- SrSc4Pd5 (P4/mmm, #123): r2SCAN meta-GGA permittivity at 633 nm (ε1) -4.8, permittivity at 633 nm (ε2) 6.6
- RhSn (P63/mmc): r2SCAN meta-GGA permittivity at 633 nm (ε1) -9.2, permittivity at 633 nm (ε2) 13